transition-state theory on rev-vdW-DF2//r²SCAN+rVV10 run on a-SiO2 with an OH site density of 4.1 sites/nm², tetrakis(dimethylamido)hafnium adsorbed on a full inhibitor layer of butyltrihydroxysilane (bound by Si(nBu)(OH)3 + H* → SiC4H11O2* + H2O; 2.8 per nm²), less one molecule per cell,, 1.45 nm² supercell, gas pressure 10 Pa (remark: not checked against measurements; a better pose may have been missed; one patch of a glass that a learned potential made; the slab has a lower form; with estimated vibrations) finished: log10 of the equilibrium fractional coverage by the intact molecule, ignoring reactions (250 °C) = -10.4